Calculated properties

triclinic ordered Ge₀.₃₇₅Si₀.₆₂₅ in No. 1, B on the Si site (site 5 of 5), 1 in 20 / optB86b-vdW (remark: doubtful: it includes the strain energy of another functional's geometry) / substitution energy E_sub: 0.65 eV
SrHfC3N6 in R3, Sc substituting for Sr, 1 in 4 / DFT (PBEsol) / substitution energy E_sub: 1.56 eV
tetragonal LaRu₂Al₂B in No. 123, Cu on the Ru site, 1 in 8 / DFT (PBEsol) (remark: doubtful: it includes the strain energy of another functional's geometry) / substitution energy E_sub: 1.61 eV
MnS in R-3m, Fe substituting for Mn, 1 in 14 / SevenNet-l3i5 (machine-learned potential) / substitution energy E_sub: 1.13 eV
rutile-type silica, F on the O site, 1 in 16 / r2SCAN+rVV10 / substitution energy E_sub: 5.24 eV
rock salt tantalum carbide, N on the C site, 1 in 16 / SevenNet-l3i5 (machine-learned potential) / substitution energy E_sub: -0.78 eV
rhombohedral ordered In₀.₇₅Ga₀.₂₅P₀.₅As₀.₅ in No. 160, Si on the As site (next to 3 Ga and 1 In), 1 in 8 / r2SCAN+SOC (remark: doubtful: it includes the strain energy of another functional's geometry) / substitution energy E_sub: 1.69 eV
rhombohedral ordered Cd₀.₅Hg₀.₅Se₀.₂₅Te₀.₇₅ in No. 160, In on the Hg site (next to 4 Te), 1 in 8 / SevenNet-l3i5 (machine-learned potential) / substitution energy E_sub: -0.43 eV
CdSnF6 in R-3, In substituting for Cd, 1 in 4 / r2SCAN meta-GGA / substitution energy E_sub: 0.58 eV
In2GaAlN4 in I-4, As substituting for In (site 2 of 2), 1 in 8 / DFT (PBEsol) / substitution energy E_sub: 2.40 eV
tetragonal gallium arsenide (GaAs) in No. 119, Zn on the Ga site, under -3% of biaxial strain in the (001) plane, 1 in 16 / DFT-LDA (remark: doubtful: it includes the strain energy of another functional's geometry) / substitution energy E_sub: 0.53 eV
orthorhombic ordered W₀.₂₅Mo₀.₇₅Se₀.₅Te₁.₅ in No. 44, As on the Se site, 1 in 4 / r2SCAN+rVV10 (remark: doubtful: it includes the strain energy of another functional's geometry) / substitution energy E_sub: 1.31 eV
Si5GeN8 in Pm, O substituting for N (site 1 of 8), 1 in 16 / DFT (PBE) / substitution energy E_sub: -0.10 eV
trigonal MoSi₃C₄ in No. 156, Al on the Si site (site 3 of 3), 1 in 12 / PET-OMAD-S (machine-learned potential) / substitution energy E_sub: 1.16 eV
trigonal Hf₂NbN₃ in No. 164, Sb on the Nb site, 1 in 4 / PET-OMAD-S (machine-learned potential) / substitution energy E_sub: 5.61 eV
Pt3GeSi in Cmcm, Sb substituting for Ge, 1 in 6 / DFT (PBEsol) / substitution energy E_sub: 0.98 eV
trigonal YPdAl in No. 157, Zn on the Pd site (9-fold site), 1 in 9 / r2SCAN meta-GGA (remark: doubtful: it includes the strain energy of another functional's geometry) / substitution energy E_sub: 1.06 eV
trigonal CSi₃ in No. 156, B on the Si site (next to 1 C), 1 in 27 / SevenNet-0 (machine-learned potential) / substitution energy E_sub: -0.96 eV
tetragonal ordered K₀.₅Na₀.₅TaO₃ in No. 123, N on the O site (4-fold site), 1 in 24 / r2SCAN meta-GGA (remark: doubtful: it includes the strain energy of another functional's geometry) / substitution energy E_sub: 5.26 eV
AuAg9In2 in P4/mmm, Al substituting for In, 1 in 4 / AM05 (remark: doubtful: it includes the strain energy of another functional's geometry) / substitution energy E_sub: -0.13 eV
orthorhombic BaLaGaO₄ in No. 19, Cd on the Ga site, 1 in 4 / MACE-MPA-0 (machine-learned potential) / substitution energy E_sub: 3.62 eV
MnP-type nickel monosilicide, Ga on the Si site, 1 in 16 / r2SCAN meta-GGA / substitution energy E_sub: 0.19 eV
orthorhombic LiAg₃O₂ in No. 72, Cd on the Li site, 1 in 4 / DFT (PBEsol) / substitution energy E_sub: 2.50 eV
ScInAlN3 in P3m1, O substituting for N (site 5 of 6), 1 in 24 / DFT (PBE) / substitution energy E_sub: -2.61 eV